Computed values

At the RPBE level, interstitial C at the 1/2⟨111⟩ edge dislocation in Fe [Im-3m] (Burgers vector 1/2⟨111⟩, line along ⟨112⟩, glide plane (110), one defect per 7.0 Å of line) shows a shortest interatomic distance to C at the core of 1.9 Å, a net charge of C at the dislocation core from Löwdin population analysis of -1.00 e, a distance r from the core center, most stable site of 1.8 Å and a Voronoi excess volume of its most favourable core site before segregation of 5.7 %.